{"compound": "normal Si-Si bond with an extra H atom near the interface of SiO2 on the (001) face of relaxed Si0.5Ge0.5", "system": "0.7 Å deep in Si0.5Ge0.5, measured from interface 2", "method": "DFT (r2SCAN)", "remark": "one site in one model; the passivant doesn't stay bonded at the defect; not checked against measurements", "dissociation energy to interstitial H 8.6 Å inside the Si0.5Ge0.5, Fermi level at the bottom of the Si0.5Ge0.5 conduction band [eV]": 0.31}